With r2SCAN+rVV10//rev-vdW-DF2, we obtain for dissociation of adsorbed SiCl₃N(CH₃)₂ into SiCl₂N(CH₃)₂* and Cl* on Si-terminated C54 TiSi₂(111) (remark: the same calculation in rev-vdW-DF2 missed its lab check) an E_TS − E_IS, with the adsorbed reactant as initial state of 0.95 eV and a transition-state level on the energy profile, with the gas-phase reactant as zero of 0.28 eV.
With RPBE//rev-vdW-DF2, we obtain for the reaction CCCC* → 2 C2* on Al-terminated γ-TiAl(110) an E_TS − E_IS, with the adsorbed reactant as initial state of 0.87 eV.
Calculations on SiI₂N(CH₃)₂* → N(CH₃)₂* + SiI₂* on the Si-terminated (101̄1) surface of hexagonal MoSi₂ with rev-vdW-DF2 (remark: this method missed its lab check; the barrier may be too low, as DFT didn't follow the whole path) yield an E_TS − E_IS, with the adsorbed reactant as initial state of 0.37 eV.
Calculations on the reaction dmap* → CH3N(CH3)CHCH(CH3)O* + H* on Ni/Si-terminated NiSi(111) (dmap: 1-dimethylamino-2-propoxide) with rev-vdW-DF2 (remark: this method missed its lab check) yield an E_TS − E_IS, with the adsorbed reactant as initial state of 1.32 eV.
With optB88-vdW//rev-vdW-DF2, we obtain for the reaction MoO2Br2* → MoOBr2* + O* on Mo(110) precovered with 5.3 H per nm² (1.12 nm² cell) (remark: the same calculation in rev-vdW-DF2 missed its lab check on clean surfaces' barriers; it may split as it lands; the barrier may be too high, as the path starts above the reactants' lowest state) an E_TS − E_IS, with the adsorbed reactant as initial state of 0.60 eV.
Calculations on the elementary step CH₃C(CH₂)(CH₃)NH₂* + * → CH₃C(CH)(CH₃)NH₂* + H* on Ru(0001) with RPBE//rev-vdW-DF2 yield an E_TS − E_IS, with the adsorbed reactant as initial state of 0.39 eV.
With RPBE//rev-vdW-DF2, we obtain for the reaction cod* → cyclo[CCH2CH2CHCHCH2CH2CH]* + H* on Ir(211) (cod: 1,5-cyclooctadiene) an E_TS − E_IS, with the adsorbed reactant as initial state of 0.65 eV and a transition-state level on the energy profile, with the gas-phase reactant as zero of -0.85 eV.
Calculations on the reaction SiHBr* → SiBr* + H* on Si-terminated TaSi2(10-12) with rev-vdW-DF2 (remark: this method missed its lab check; the surface itself rearranges) yield an E_TS − E_IS, with the adsorbed reactant as initial state of 0.10 eV.
Calculations on the reaction N(CH3)3* → CH3N(CH2)CH3* + H* on Rh(111) with rev-vdW-DF2 (remark: this method missed its lab check) yield an E_TS − E_IS, with the adsorbed reactant as initial state of 0.70 eV and a transition-state level on the energy profile, with the gas-phase reactant as zero of -0.63 eV.
Calculations on the reaction AlH2I* → AlHI* + H* on Al/Sc-terminated Al3Sc(111) with RPBE//rev-vdW-DF2 (remark: the top lies below the separated reactants or products) yield an E_TS − E_IS, with the adsorbed reactant as initial state of -0.11 eV and a transition-state level on the energy profile, with the gas-phase reactant as zero of -1.29 eV.
Calculations on AlClI₂(ads) → AlClI(ads) + I(ads) on Al-terminated θ-phase CuAl₂(001) with optB88-vdW//rev-vdW-DF2 (remark: the same calculation in rev-vdW-DF2 missed its lab check) yield an E_TS − E_IS, with the adsorbed reactant as initial state of 0.19 eV and a transition-state level on the energy profile, with the gas-phase reactant as zero of -2.01 eV.
With rev-vdW-DF2, we obtain for cleavage of bromine from surface-bound SiBr₂Cl, with SiBrCl and Br both staying adsorbed, on tetragonal WSi₂(112) terminated by silicon (remark: this method missed its lab check) an E_TS − E_IS, with the adsorbed reactant as initial state of 0.10 eV.
Calculations on the surface reaction cyclo[CH(SiH₂)CHCHCHCH]* → cyclo[CH(SiH)CHCHCHCH]* + H* over the Si-terminated (111) plane of NiSi₂ with RPBE//rev-vdW-DF2 (remark: the saddle has no imaginary mode on a rigid slab; the barrier may be too low, as DFT didn't follow the whole path) yield an E_TS − E_IS, with the adsorbed reactant as initial state of 0.97 eV.
With r2SCAN+rVV10//rev-vdW-DF2, we obtain for the dissociation of Al(N(CH₃)₂)F₂* into Al(N(CH₃)₂)F* and F* on Al-terminated RuAl(100) (remark: the same calculation in rev-vdW-DF2 missed its lab check) an E_TS − E_IS, with the adsorbed reactant as initial state of 1.34 eV and a transition-state level on the energy profile, with the gas-phase reactant as zero of -1.90 eV.
Calculations on the surface reaction CH₃_ads → CH₂_ads + H_ads on IrAl(110), Al/Ir termination with optB88-vdW//rev-vdW-DF2 (remark: the same calculation in rev-vdW-DF2 missed its lab check) yield an E_TS − E_IS, with the adsorbed reactant as initial state of 0.62 eV.
With optB88-vdW//rev-vdW-DF2, we obtain for the reaction cyclo[C(CH2CH3)CH2CH2CH2CH]* → cyclo[C(CH2CH3)CH2CH2CHCH]* + H* on Al/Co-terminated CoAl(110) (remark: the same calculation in rev-vdW-DF2 missed its lab check) an E_TS − E_IS, with the adsorbed reactant as initial state of 0.29 eV and a transition-state level on the energy profile, with the gas-phase reactant as zero of -0.73 eV.